DFT results

AuCu2 (I4/mmm, tetragonal) by WC -> DOS near EF (about ±0.2 eV) 0.302 states/eV per atom, average vF 10.28 10⁵ m/s
WMoCu5Ir (Amm2, orthorhombic) by SCAN -> DOS near EF (about ±0.2 eV) 0.559 states/eV per atom